First-principles data

r2SCAN+rVV10 run on LiCd2Al5Te10 in P1 finished: G = 17 GPa, elastic modulus (E) = 43 GPa